W$_2$MoSi$_6$ (C222, no. 21), ε$_{biax}$ = +0.8% in the (100) plane by DFT (r2SCAN) => maximum distance from Mo to its first-shell neighbors 2.699 angstrom, out-of-plane strain ε$_⊥$ for the (100) orientation -0.375 %
Mo2VReS8 (Pmm2), +2.4% biaxial strain in the (010) plane by r2SCAN+D3(BJ) => maximum distance from Mo to its first-shell neighbors 2.427 angstrom, out-of-plane strain ε$_⊥$ for the (010) orientation -0.367 %
Ta$_6$Mo (C2/m, no. 12), +3% strain applied along the [010] axis by DFT (PBEsol) => maximum distance from Mo to its first-shell neighbors 2.793 angstrom, average transverse strain -1.017 %
W5Mo2 (Fmmm), +1.5% biaxial strain in the (001) plane by DFT (PBE) => maximum distance from Mo to its first-shell neighbors 2.793 angstrom, out-of-plane strain ε$_⊥$ for the (001) orientation -1.230 %
TaNbW2Mo2 (Amm2) by DFT (PBEsol) => maximum distance from Mo to its first-shell neighbors 3.207 angstrom
Mo2SeTe3 (Pm), +1% biaxial strain in the (001) plane by r2SCAN+D3(BJ) => maximum distance from Mo to its first-shell neighbors 2.908 angstrom, out-of-plane strain ε$_⊥$ for the (001) orientation -1.298 %
WMo$_3$ (P2/m, no. 10), ε$_{biax}$ = +0.75% in the (001) plane by DFT (PBEsol) => maximum distance from Mo to its first-shell neighbors 2.741 angstrom, out-of-plane strain ε$_⊥$ for the (001) orientation -0.654 %
Ti$_2$MoPtSi$_4$ (Pm, no. 6), ε$_{biax}$ = +2% in the (001) plane by DFT (r2SCAN) => maximum distance from Mo to its first-shell neighbors 2.790 angstrom, out-of-plane strain ε$_⊥$ for the (001) orientation -3.040 %
WMoO$_4$ (Cm, no. 8), P = 1 GPa by PBE+D3(BJ) => maximum distance from Mo to its first-shell neighbors 2.058 angstrom, volume strain ε$_V$ -1.737 %
Mo3WS8 (Pmm2), +0.8% biaxial strain in the (010) plane by PBE+D3(BJ) => maximum distance from Mo to its first-shell neighbors 2.412 angstrom, out-of-plane strain ε$_⊥$ for the (010) orientation -0.262 %
Mo$_4$As$_3$P (C2, no. 5), ε$_{biax}$ = -0.5% in the (100) plane by DFT (LDA) => maximum distance from Mo to its first-shell neighbors 2.544 angstrom, out-of-plane strain ε$_⊥$ for the (100) orientation 0.290 %
W$_3$MoSe$_8$ (Imm2, no. 44), ε$_{biax}$ = -4.5% in the (010) plane by PBE+D3(BJ) => maximum distance from Mo to its first-shell neighbors 2.507 angstrom, out-of-plane strain ε$_⊥$ for the (010) orientation 1.867 %
Mo$_2$CoNiSi$_8$ (P2/m, no. 10), P = 12 GPa by DFT (PBE) => maximum distance from Mo to its first-shell neighbors 2.699 angstrom, volume strain ε$_V$ -6.231 %
Nb$_3$MoSe$_8$ (Pmm2, no. 25), ε$_{biax}$ = +3% in the (010) plane by rev-vdW-DF2 => maximum distance from Mo to its first-shell neighbors 2.584 angstrom, out-of-plane strain ε$_⊥$ for the (010) orientation -1.462 %
WMo$_3$N$_4$ (Imm2, no. 44), -3.6% strain applied along the [001] axis by DFT (LDA) => maximum distance from Mo to its first-shell neighbors 2.185 angstrom, average transverse strain 0.886 %
Nb$_2$W$_2$Mo (C2/m, no. 12), ε$_{biax}$ = -3% in the (001) plane by DFT (LDA) => maximum distance from Mo to its first-shell neighbors 2.858 angstrom, out-of-plane strain ε$_⊥$ for the (001) orientation 3.868 %
Ta$_2$WMo$_2$ (Fmmm, no. 69), +1.6% strain applied along the [001] axis by DFT (PBEsol) => maximum distance from Mo to its first-shell neighbors 3.217 angstrom, average transverse strain -0.531 %
Ti$_2$TaMo$_3$ (Cmmm, no. 65), ε$_{biax}$ = -2% in the (001) plane by DFT (PBEsol) => maximum distance from Mo to its first-shell neighbors 3.201 angstrom, out-of-plane strain ε$_⊥$ for the (001) orientation 2.372 %
molybdic anhydride (Cmcm, no. 63), ε$_{biax}$ = -0.8% in the (010) plane by rev-vdW-DF2 => maximum distance from Mo to its first-shell neighbors 1.679 angstrom, out-of-plane strain ε$_⊥$ for the (010) orientation 1.204 %
NbW$_3$Mo$_2$ (Amm2, no. 38), +0.75% strain applied along the [010] axis by DFT (r2SCAN) => maximum distance from Mo to its first-shell neighbors 2.775 angstrom, average transverse strain -0.216 %
WMoO$_6$ (Imma, no. 74), +1% strain applied along the [010] axis by DFT (r2SCAN) => maximum distance from Mo to its first-shell neighbors 1.913 angstrom, average transverse strain -0.228 %
Mo3ReS8 (Imm2), -2% biaxial strain in the (010) plane by r2SCAN+D3(BJ) => maximum distance from Mo to its first-shell neighbors 2.429 angstrom, out-of-plane strain ε$_⊥$ for the (010) orientation 1.089 %
MoCr$_3$O$_8$ (P2/m, no. 10), -0.8% strain applied along the [001] axis by DFT (PBEsol) => maximum distance from Mo to its first-shell neighbors 1.997 angstrom, average transverse strain 0.305 %
WMo2Si6 (C222), -3% biaxial strain in the (001) plane by DFT (PBE) => maximum distance from Mo to its first-shell neighbors 2.608 angstrom, out-of-plane strain ε$_⊥$ for the (001) orientation 2.001 %